DFT results

| compound | space group | system | method | remark | result |
|---|---|---|---|---|---|
| MgPb2SnTe4 | P4mm, no. 99 | - | r2SCAN meta-GGA | - | computed E_g^dir 0.523 eV |
| BCuOSe | Cc, no. 9 | 1.5 GPa | GGA-PBEsol | - | static dielectric constant 15.1 |
| Ga3In2P3S3 | Pmm2, no. 25 | - | GGA-PBEsol | - | volume per atom 22.8 A^3/atom |
| AlGaN4Sc2 | P4/mmm, no. 123 | - | PET-OMAD-S+D3(BJ) (machine-learned potential) | without LO-TO splitting | highest-frequency Γ mode without LO–TO splitting 740 cm^-1 |
| HgSeSn | Cmme, no. 67 | 1.5 GPa | GGA-PBEsol | without LO-TO splitting | highest-frequency Γ mode without LO–TO splitting 137 cm^-1 |
| FeNb5 | P4/mmm, no. 123 | (001) in-plane biaxial strain of -0.8% | HSE06 hybrid DFT | - | net magnetization 0.08 Bohr magnetons per atom |
| Br5ClCs2Sn | I4mm, no. 107 | - | DD-r2SCANH | - | computed E_g^dir 4.364 eV |
| Ca2SeH2 | I4/mmm | on the lattice of Sr2SeH2 | BEEF-vdW | - | lowest ω_opt(Γ) (< 0 if imaginary) 11.20 cm^-1 |